* Si5CGe4 (I-4, #82): PBEsol enthalpy of formation 0.07 eV atom⁻¹
* GaAlTeSe (P3m1), neutral Te-on-Se antisite (site 1 of 4), 48-atom cell, from the pure elements: WC (remark: doubtful: it includes the strain energy of another functional's geometry) ΔE_f 0.39 eV
* Zr2CoGa3 (P63/mmc, #194), (10-10) facet, 13.5 Å film: vdW-DF-cx (remark: doubtful: it includes the strain energy of another functional's geometry) surface energy σ 1.86 J/m^2
* Fe3Sn (P63/mmc, #194): PBEsol+DMFT largest screened d-shell local moment in the paramagnetic phase 1.656 Bohr magnetons, maximum equal-time d-shell moment 2.253 Bohr magnetons